DFT results

r²SCAN predicts that the (100) surface of Ti2Pt2In (P4/mbm) (3.7 Å film) has a DOS within ~0.2 eV of EF of 1.518 states/eV per atom.
mBEEF gives orthorhombic Co₂IrW (Cmcm) a DOS within ~0.2 eV of EF of 0.439 states/eV per atom, a spin polarisation near the Fermi level of 14.55 % and a highest spin magnetic moment among all atomic sites of 1.075 Bohr magnetons.
OFR2 predicts that monoclinic S₂SnTe₂W (Cm) has a DOS within ~0.2 eV of EF of 0.350 states/eV per atom.
PBEsol predicts that orthorhombic Pd₃Ta (Pmmn) has a DOS within ~0.2 eV of EF of 0.521 states/eV per atom.
TASK gives a trigonal As₂CaCu₂(112̄0) slab (P3̄m1) (8.0 Å thick) a DOS within ~0.2 eV of EF of 0.550 states/eV per atom.
r²SCAN+SOC predicts that a cubic AgCd₂Ce(110) slab (Fm3̄m) (5.0 Å thick) has a DOS within ~0.2 eV of EF of 0.563 states/eV per atom, a highest spin magnetic moment among all atomic sites of 1.017 Bohr magnetons and a magnitude of the largest atomic orbital magnetic moment of 0.230 Bohr magnetons.
HSE12s predicts that a monoclinic Pd₂Pt₈Rh(100) slab (C2/m) (13.6 Å thick) has a DOS within ~0.2 eV of EF of 1.033 states/eV per atom.
r²SCAN+SOC predicts that a tetragonal BiPt₂Y₂(100) slab (P4/mbm) (11.8 Å thick) has a DOS within ~0.2 eV of EF of 0.428 states/eV per atom.
vdW-DF gives a rhombohedral CHf₂In(112̄0) slab (R3m) (6.6 Å thick) a DOS within ~0.2 eV of EF of 0.742 states/eV per atom.
HSE06 gives a rhombohedral InNZr₂(112̄0) slab (R3̄m) (8.1 Å thick) a DOS within ~0.2 eV of EF of 0.464 states/eV per atom.
HSE06 gives a tetragonal HfMg₃Sc₄(110) slab (P4/mmm) (4.5 Å thick) a DOS within ~0.2 eV of EF of 0.831 states/eV per atom.
PBEsol predicts that a freestanding sheet of monoclinic CrHfS₂Te₂ (P2/m) (2 monolayers) has a DOS within ~0.2 eV of EF of 0.382 states/eV per atom, a spin polarisation near the Fermi level of 54.99 % and a highest spin magnetic moment among all atomic sites of 2.973 Bohr magnetons.
r²SCAN predicts that an orthorhombic Ag₂Cu(001) slab (Fmmm) (16.4 Å thick) has a DOS within ~0.2 eV of EF of 0.267 states/eV per atom.
r²SCAN+rVV10 gives a trigonal CoRh₂(101̄0) slab (P3̄m1) (4.6 Å thick) a DOS within ~0.2 eV of EF of 1.133 states/eV per atom, a spin polarisation near the Fermi level of -18.61 % and a highest spin magnetic moment among all atomic sites of 2.200 Bohr magnetons.
GAM predicts that a trigonal Cu₄GaPd₇(101̄0) slab (P3̄m1) (3.7 Å thick) has a DOS within ~0.2 eV of EF of 0.492 states/eV per atom.
PBEsol predicts that a rhombohedral Mo₂Ta₅(0001) slab (R3̄m) (13.0 Å thick) has a DOS within ~0.2 eV of EF of 1.144 states/eV per atom.